DFT results

bare α-quartz SiO2(0001), closed by siloxane bridges, one impact of a neutral 50 eV Ar atom, incident along the normal, aimed at a point 0.1 Å from the highest Si atom, on a line that passes 1.57 Å from O at the top and 1.51 Å from O 0.1 Å below the top, slab at 0 K, depths below the host's highest atom, negative above it by r2SCAN molecular dynamics (remark: one trajectory, not a mean) => projectile kinetic energy at 44.2 fs 2.46 eV, projectile kinetic energy at 63.8 fs 2.62 eV, projectile kinetic energy at 81.6 fs 2.61 eV
Si(100)-(2×1), with one H on each dimer atom, one impact of a neutral 50 eV Ar atom, incident at 75° from the normal, on a line that passes 1.98 Å from H 1.4 Å above the top and 1.01 Å from H 1.4 Å above the top, slab at 0 K, depths below the host's highest atom, negative above it by r2SCAN molecular dynamics (remark: one trajectory, not a mean) => projectile kinetic energy at 26 fs 49.58 eV, projectile kinetic energy at 30.2 fs 48.75 eV, projectile kinetic energy at 36.2 fs 46.26 eV, projectile kinetic energy at 74.1 fs 41.80 eV, projectile kinetic energy at 125.2 fs 37.79 eV, projectile kinetic energy at 176 fs 30.50 eV